| Crystal | Symmetry | System | Method | Remark | Result |
|---|---|---|---|---|---|
| Os$_{2}$Al$_{3}$ | #139 | free-standing 1.88 nm thick (101) film, 31-layer slab, Al-terminated on both sides, outermost Al–Al interlayer spacing 0.59 Å before relaxation, transport along [010] at 300 K, projected onto atomic spheres | r2SCAN meta-GGA | magnetic here, unlike the bulk, perhaps spuriously; functionals differ widely on its moments | fraction of the ballistic conductance carried by layer 13 from the top (Os) 6.7 %; fraction of the ballistic conductance carried by layer 14 from the top (Os) 7.3 %; fraction of the ballistic conductance carried by layer 15 from the top (Al) 0.8 %; fraction of the ballistic conductance carried by layer 16 from the top (Al) 0.3 % |
| clean (001) face of HfO$_{2}$ in the monoclinic phase | - | surface Hf atom (bonded to 4 O, and to 2 Cl of the adsorbate; 0.8 Å below the adsorbate-free surface's top heavy atom) beside intact adsorbed BCl3, θ = 0.95 nm⁻² | PBEsol ΔSCF on r²SCAN+rVV10 geometries | its lab check passed, but had no case like this; the surface is metastable, as it has a lower form; its calibration, in a metal, may not carry over; at best metastable, as a reacted form is lower; a bond of the surface opens; less sure for a transition metal in a compound | Hf 4f7/2 core-level binding energy (CLBE, from the surface's pre-adsorption vacuum level, aligned to one measured peak) 22.06 eV |
| wurtzite aluminum nitride | #186 | calcium incorporated on the aluminum sublattice complexed with calcium incorporated on the aluminum sublattice (Ca$_{Al}$–Ca$_{Al}$), charge 0, spin 1, about C1 symmetry, nucleus: Al with 4 N at 1.84 to 1.89 Å, 1.84 Å from the atom with the most spin, mean of 2 alike | r²SCAN on HSE06 geometries | - | aluminum-27 nuclear quadrupole coupling eQV_zz/h 3.99 MHz; spin density integrated over the atom's Voronoi cell -0.004 electrons |
| IrAl | Pm-3m | Ag migration by the vacancy mechanism, on Al's site, paired with a vacancy of Al | optB86b-vdW on r²SCAN geometries | the same calculation in r2SCAN missed its lab check; may not be converged with the cell's size | activation energy of diffusion at a fixed vacancy concentration 2.70 eV |
| α-cristobalite SiO2(101) with 4.9 single silanols per nm² | - | surface O atom (bonded to Si, and to Mn of the adsorbate; accepting an H bond from O; 0.4 Å below the adsorbate-free surface's top heavy atom) beside the adsorbed product of the step O-H* + MnCp2 → O-Mn(C5H5)* + CpH, coverage 0.61 per nm² | HSE06 ΔSCF on r²SCAN+rVV10 geometries | its lab check passed, but had no case like this; the product may have lower forms | O 1s core-level binding energy (CLBE, from the surface's pre-adsorption vacuum level, aligned to one measured peak) 536.16 eV; binding energy offset of the oxygen 1s photoemission peak from the substrate's own peak -1.79 eV |
| F overlayer of adatoms on Al-terminated NiAl(100) | - | supercell area of 1.0 nm² | rev-vdW-DF2 | - | WF at 16.1 per nm² 5.66 eV; Bader net charge per adsorbed species (mean) at 16.1/nm² -0.91 e |
| amorphous In-Ga-Zn oxide (In:Ga:Zn = 3:1:1) | - | O atom (neighbours Ga at 1.79 Å (which has 4 O), In at 2.06 Å (4 O), Zn at 2.08 Å (5 O); 3.28 Å from the defect) at an O vacancy holding one H (charge -1; as H on metal; the missing O was bonded to 3 In and 1 Ga; nearest metals Ga at 1.6 Å, In at 1.8 Å, In at 2.3 Å, In at 2.7 Å and In at 3.4 Å) | r2SCAN meta-GGA | such values missed their lab check; a learned potential made the glass; metals trap two of the electrons, and in HSE06 such forms are almost never as stable as charge +1 | C_Q(¹⁷O) 5.01 MHz; electric-field-gradient (EFG) asymmetry η 0.66 |
| HfZrO4 | Pc | Rh on Hf's site, polar orthorhombic phase, Hf and Zr in alternate (001) planes, charge 0, spin 1/2, about C1 symmetry, nucleus: Zr with 7 O at 2.08 to 2.30 Å, 3.65 Å from the atom with the most spin | PBEsol on HSE06 geometries | - | spin density integrated over the atom's Voronoi cell 0.004 electrons |
| S replacing O near the interface of amorphous HfO$_{2}$ on a single MoS$_{2}$ layer | - | 1.4 Å into the amorphous HfO2 from interface 2, at a site bonded to 3 Hf, Fermi level at the VBM of monolayer MoS2, against orthorhombic S8 and O2 molecules | HSE06+D3(BJ) | one site in one model; includes a wider rearrangement of the stack; not checked against measurements | ΔH$_{f}$ (q = +2) -1.49 eV; ΔH$_{f}$ (q = +1) 1.20 eV; ΔH$_{f}$ (q = 0) 1.98 eV |
| non-crystalline Ga-Zn oxide of metal composition Ga:Zn = 2:1 | - | Ga atom (bonded to 4 O; 3.49 Å from the defect) at an O vacancy (charge +2; the missing O was bonded to 2 Ga and 1 Zn; nearest metals Ga at 1.9 Å, Ga at 2.2 Å, Zn at 2.5 Å, Ga at 3.4 Å and Ga at 3.5 Å) | HSE06 on r²SCAN geometries | such values missed their lab check; a learned potential made the glass | C_Q (e²qQ/h) of ⁷¹Ga -12.2 MHz |
| amorphous In-Ga-Zn-O (In:Ga:Zn = 2:3:1) | - | O atom (bonded to 1 In and 2 Ga; 3.09 Å from the defect) at interstitial H (charge +1; as a hydroxyl; nearest metals Ga at 2.5 Å, In at 2.6 Å, Ga at 2.7 Å, In at 2.9 Å and Ga at 2.9 Å) | r2SCAN meta-GGA | not checked against measurements; a learned potential made the glass; without the cell's charged background, about 0.2 eV higher per unit of positive charge; with the core hole its sign may differ | initial-state ΔBE(O 1s) vs. the O mean in the defect-free film -0.10 eV; defect-induced initial-state shift in the O 1s binding energy of the same atom 0.22 eV |
| W | Pm-3n | He trapped at a vacancy, the lowest of the inequivalent W sites, He next to 14 W | PBEsol on rescaled r²SCAN geometries | not checked against measurements | E$_{b}$ of interstitial He to the vacancy (no ZPE, E$_{b}$ > 0 for attraction) 3.78 eV; vacancy trap binding energy for the helium interstitial (attraction positive, r2SCAN ZPVE included) 3.79 eV |